Within RPBE//rev-vdW-DF2, the dissociation of adsorbed CH2CHCH2 into adsorbed CH2CHCH and H on Rh(111) is found to have an activation barrier from the adsorbed reactant of 0.68 eV.

Within rev-vdW-DF2, the dissociation of adsorbed RuO4 into adsorbed RuO3 and O on Ru(0001) (remark: this method missed its lab check; it probably has a faster way to split; the saddle is mainly another motion than the bond's breaking; further bonds break past the saddle) is found to have an activation barrier from the adsorbed reactant of 0.13 eV and an energy of the transition state relative to the gas-phase reactant of -4.57 eV.

Within RPBE//rev-vdW-DF2, the dissociation of adsorbed C2H5 into adsorbed C2H4 and H on Mo(111) is found to have an activation barrier from the adsorbed reactant of 0.44 eV.

the reaction Ir(EtCp)(cod)* → Ir(EtCp)* + cod* on Ir(111) precovered with 5.0 O per nm² (1.61 nm² cell, cod: 1,5-cyclooctadiene) was studied in rev-vdW-DF2 (remark: this method missed its lab check on clean surfaces' barriers; the barrier may be too high, as the path starts above the reactants' lowest state; DFT didn't follow the whole path), where its activation barrier from the adsorbed reactant equals 1.81 eV.